La2InN (Cmcm), gap: HSE06 | Meep, on r2SCAN | reticle-induced offset in best focus between two pitches: 9.8 nm | dense-line contrast of the mask: 95.0 %